DFT results

[HSE12+SOC] Hf3Zr2C3N2 (space group Cm, monoclinic), substitutional hydrogen on the carbon site (site 1 of 3), 1-in-9 replacement: density of states within about 0.4 eV of the Fermi level = 0.169 states/eV per atom
[r2SCAN] Li2CaBr4 (space group C2/m): bulk modulus = 15 GPa
[PBEsol] RbGaPH (space group P3m1), (11-20) surface, 3.9 Å film: ionization energy = 3.52 eV
[HSE06+D3(BJ)] AlBNP (space group R3m, rhombohedral), substitutional cadmium on the aluminum site, 1-in-13 replacement (remark: doubtful: it includes the strain energy of another functional's geometry): substitution energy = 3.72 eV